Calculated properties

the reaction Ru(hfac)2(CO)2* → Ru(hfac)2(CO)* + CO* on Ru(0001), hfac: hexafluoroacetylacetonate by rev-vdW-DF2 (remark: this method missed its lab check) -> forward barrier E_a,fwd, referenced to the adsorbed reactant 0.33 eV, apparent activation energy relative to the gas-phase reactant -3.02 eV
decomposition of surface-bound MoOI4 to surface-bound MoOI3 and iodine adatom on Mo(321) by r2SCAN+rVV10//rev-vdW-DF2 (remark: the same calculation in rev-vdW-DF2 missed its lab check) -> forward barrier E_a,fwd, referenced to the adsorbed reactant 0.47 eV, apparent activation energy relative to the gas-phase reactant -8.84 eV
elementary step BH2OCH(CH2N(CH3)2)(CH3)* → BHOCH(CH2N(CH3)2)(CH3)* + H* on the (111) surface of copper by RPBE//rev-vdW-DF2 (remark: the reactant is unbound in this method, so this means little) -> forward barrier E_a,fwd, referenced to the adsorbed reactant 0.25 eV
reaction RhCp(CO)2* → RhCp(CO)* + CO* on Rh(111) precovered with 10.2 O per nm², surface cell area 1.57 nm² by r2SCAN+rVV10//rev-vdW-DF2 (remark: the same calculation in rev-vdW-DF2 missed its lab check on clean surfaces' barriers; the slab's lower magnetic state isn't used) -> forward barrier E_a,fwd, referenced to the adsorbed reactant 0.24 eV, apparent activation energy relative to the gas-phase reactant -2.76 eV, ΔE_TS relative to the clean surface (gas-phase reference for both) 0.84 eV
reaction Ir(acac)(CO)2* → Ir(CO)2* + acac* on Al/Ir-terminated IrAl(110), acac: acetylacetonate by rev-vdW-DF2 (remark: this method missed its lab check; DFT didn't follow the whole path) -> forward barrier E_a,fwd, referenced to the adsorbed reactant 0.95 eV, apparent activation energy relative to the gas-phase reactant -1.77 eV
the reaction Ir(EtCp)(cod)* → Ir(cyclo[CCH2CH2CHCHCH2CH2CH])(EtCp)* + H* on Ir(111), cod: 1,5-cyclooctadiene by RPBE//rev-vdW-DF2 (remark: the reactant is unbound in this method, so this means little) -> forward barrier E_a,fwd, referenced to the adsorbed reactant 1.08 eV
CH3NCH* dissociation to CH2NCH* + H* over the Ru/Si-terminated CsCl-type RuSi(110) slab by r2SCAN+rVV10//rev-vdW-DF2 (remark: the same calculation in rev-vdW-DF2 missed its lab check) -> forward barrier E_a,fwd, referenced to the adsorbed reactant 1.16 eV
decomposition of adsorbed SiF3I to adsorbed SiF3 and adsorbed I on the silicon-terminated (10-11) face of hexagonal MoSi2 by RPBE//rev-vdW-DF2 (remark: the reactant is unbound in this method, so this means little) -> forward barrier E_a,fwd, referenced to the adsorbed reactant 0.58 eV